First-principles data

crystal  space group  theory  remark  net magnetization [μ_B/atom]
Bi2Ge2S5  Pm  r2SCAN+rVV10  -  0.00
triclinic rubidium niobate  -  DFT (r2SCAN)  -  0.00
Bi2MnHf6  P-62m  DFT (r2SCAN)  -  0.00
Cr2MnGe  P21/m  DFT (r2SCAN)  the magnetic order is undecided  0.00
C15 Ni2Sc  -  DFT (r2SCAN)  -  0.00
CaC2As2  Pmmm  DFT (r2SCAN)  -  0.00
Ta7OsNi12Te12  P2/m  r2SCAN+rVV10  -  0.00
CrAlZn3N4  Pmn2_1  DFT (r2SCAN)  the magnetic order is undecided  0.11